DFT results

At the SCAN level, BiAlS2 in P2/c shows a density of states within about 0.2 eV of the Fermi energy of 0.108 states/eV per atom.

According to PBEsol, YTlGeI6 in P312 has a softest optical mode frequency at q = 0 (negative if unstable) of 16.39 cm-1, a mean electronic dielectric constant ε∞ of 5.686, a n_avg (long-wavelength limit, mean over directions) of 2.385 and a birefringence (ne − no) of -0.129.